Simulation summary

## near-interface Si dangling bond with one O and two Si back-bonds at SiO2-covered Si0.75Ge0.25(001) strained to Si, 0.7 Å into the Si0.75Ge0.25 from interface 2, total charge 0, reaction: Si• + H2 → Si-H + H
LC-ωPBE results
remark: one path at one site in one model; the released atom ends up bonded, not free; the same calculation in HSE06 missed its lab check
forward activation energy: 0.76 eV
reverse reaction barrier: 0.72 eV
total-energy change from initial to final state: 0.04 eV